Calculated properties

Within RPBE, ZnGeN2 in #166 (+2.4% biaxial strain in the (0001) plane) is found to have a directional harmonic mean hole mass ⟨1/mh*⟩⁻¹ of 0.669 m₀, a strain energy per atom of 15.58 meV atom⁻¹ and an average of the two in-plane principal stresses (tension taken as positive) of 9.922 GPa.

SrMg2Sb2 in P-3m1 was studied in DFT-LDA, where its directional harmonic mean hole mass ⟨1/mh*⟩⁻¹ equals 0.227 m₀.